Li6Cu16Si7 (space group Fm-3m, no. 225) / r2SCAN / volume per atom 13.0 Å³ per atom
alpha-ZnMoO4, (01-1) slab / r2SCAN / VBM depth below vacuum 7.51 eV
LaAg4Cd7 (space group I-4, no. 82) / r2SCAN / volume per atom 21.3 Å³ per atom
ZnBeO2 (space group I-42d, no. 122), temperature: 300, mass of: Be, mass: 65.4 / Boltzmann equation in the hybrid HSE06, with Be's mass set to 65.4 / HSE06 Boltzmann-transport mean phonon thermal conductivity at room temperature with mass substitution on one element 29.16 W m⁻¹ K⁻¹ / phonon thermal conductivity κph in the best heat-conducting direction at room temperature from HSE06 Boltzmann transport, with the mass of one atomic species altered 30.96 W m⁻¹ K⁻¹ / lowest directional κL at room temperature from the HSE06 phonon Boltzmann transport equation with one element's mass modified 25.55 W m⁻¹ K⁻¹ / lattice thermal conductivity anisotropy ratio κ_max/κ_min at room temperature (BTE, HSE06, one element's mass changed) 1.21 / average isotopically pure lattice thermal conductivity at room temperature (BTE, HSE06, atomic mass of one element changed) 30.36 W m⁻¹ K⁻¹ / average fractional linewidth Γ/ω at room temperature from the HSE06 phonon BTE with a fictitious mass for one atomic species 1.25 %
W2Si3As3SeS3 (space group R3) / HSE06 / computed minimum direct band gap 1.64 eV
Pt3SeS2 (space group P42/mmc, no. 131), temperature: 300 / Boltzmann equation in r2SCAN / average lattice thermal conductivity at room temperature from the Boltzmann transport equation with r2SCAN 43.49 W m⁻¹ K⁻¹ / lowest directional κL at room temperature (r2SCAN, phonon BTE) 32.64 W m⁻¹ K⁻¹ / highest-to-lowest directional ratio of lattice thermal conductivity κl at room temperature obtained by solving the BTE with r2SCAN force constants 1.50 / mean relative phonon linewidth at room temperature (BTE, r2SCAN) 0.28 % / wave-like tunneling fraction of the lattice thermal conductivity at room temperature from the Boltzmann transport equation with r2SCAN 0.39 %
Tl4SrPbTi2S8 (space group P2) / HSE06 / computed band-gap energy 2.43 eV
TlBiO2 (space group P2/c) / r2SCAN / computed minimum direct band gap 1.69 eV
Cs6AuCd (space group Amm2) / r2SCAN+rVV10 / crystallographic density Dx 2.99 g/cm³ / energy relative to competing phases 28 meV atom⁻¹ / E_coh 1.30 eV atom⁻¹ / electronic density of states at the Fermi level N(EF) 0.73 per eV per atom
Y7Ta3O18 (space group P-1, no. 2) / r2SCANh, of the electrons alone, at long wavelengths / birefringence δ 0.030 / index of refraction 2.052
LiAgTe6 (space group P1, no. 1) / r2SCAN+rVV10 / volume per atom 29.5 Å³ per atom
Ti3N (space group P6322, no. 182), (10-11) slab / r2SCAN / work function Φ 3.18 eV
CaPt3Si (space group P4mm, no. 99) / r2SCAN / phonon-limited resistivity at room temperature along the most conductive direction (r2SCAN) 6.52 μΩ-cm / resistivity anisotropy ρ_max/ρ_min (r2SCAN) 1.37 / phonon contribution to the resistivity at 77 K (Ziman formula, r2SCAN meta-GGA) 1.43 μΩ-cm / r2SCAN relative temperature coefficient of the electron-phonon resistivity, d(ln ρ)/dT, at room temperature 0.363 % per K / Drude relaxation time at room temperature 33.1 fs / r2SCAN plasma frequency 4.31 eV
K2HgSnTe4 (space group I-4) / DD-RSH-CAM with spin-orbit coupling / computed band-gap energy 1.79 eV
Cs3SrSiS4I (space group P21, no. 4) / HSE06 / computed band-gap energy 3.82 eV
CaFeScO4 (space group P21/m), gap: HSE06, wavelength: 193, thickness: 500 / r2SCAN+U with independent particles and HSE06's gap, at long wavelengths / independent-particle refractive index in the long-wavelength limit 2.09 / independent-particle birefringence Δn in the long-wavelength limit 0.075